DFT results

compound  space group  method  stiffness matrix element C44 [GPa]  stiffness matrix element C55 [GPa]  stiffness matrix element C66 [GPa]  stiffness matrix element C15 [GPa]  stiffness matrix element C25 [GPa]  stiffness matrix element C35 [GPa]
YTaO4 (yttrium orthotantalate)  P21/c, #14  DFT-r2SCAN  138  102  153  42.2  -22.6  41.7